Crystal	Space group	Case	Method	Result
orthorhombic MgSiN2	Pna21	+2% biaxial strain in the (010) plane, other dimensions held	DFT (PBEsol)	lowest optical phonon at the zone centre (negative if imaginary) 208.6 cm⁻¹; mean electronic relative permittivity 4.484
GeSSe	-	sheet	PET-OMAD-S (machine-learned potential)	lowest optical phonon at the zone centre (negative if imaginary) 142.8 cm⁻¹
Mg-Au-Ag compound Mg2AuAg	Fm-3m	-	DFT (PBEsol)	lowest optical phonon at the zone centre (negative if imaginary) 78.63 cm⁻¹
LuAgS2 (lutetium silver sulfide)	I41/amd	under biaxial strain of +0.8% in the (100) plane	DFT (PBEsol)	lowest optical phonon at the zone centre (negative if imaginary) -40.93 cm⁻¹
CuHfN2 (copper hafnium nitride)	P3m1	-	PET-MAD-S 1.6 (machine-learned potential)	lowest optical phonon at the zone centre (negative if imaginary) 103.7 cm⁻¹
Pt2GePb	Pmn21	-	PET-OMat-S (machine-learned potential)	lowest optical phonon at the zone centre (negative if imaginary) 45.62 cm⁻¹
InSnTe2 (indium tin telluride)	P4/mmm	under biaxial strain of +0.5% in the (001) plane	DFT-LDA	lowest optical phonon at the zone centre (negative if imaginary) 33.52 cm⁻¹
HfTiB2	P21/m	-	DFT-LDA	lowest optical phonon at the zone centre (negative if imaginary) 159.5 cm⁻¹
PtZrS2Se2	-	freestanding sheet, both in-plane lattice constants changed by +1.5%	DFT (r2SCAN)	lowest optical phonon at the zone centre (negative if imaginary) 61.84 cm⁻¹
CdGa2S4 (cadmium gallium sulfide)	Cccm	-	PET-OMat-S (machine-learned potential)	lowest optical phonon at the zone centre (negative if imaginary) -61.21 cm⁻¹
Fe3Co3O8 (iron cobalt oxide)	R-3m	-	SevenNet-0 (machine-learned potential)	lowest optical phonon at the zone centre (negative if imaginary) 121.8 cm⁻¹
ordered Cd0.5Hg0.5I2	P-4m2	-	PET-OMat-S+D3(BJ) (machine-learned potential)	lowest optical phonon at the zone centre (negative if imaginary) 16.18 cm⁻¹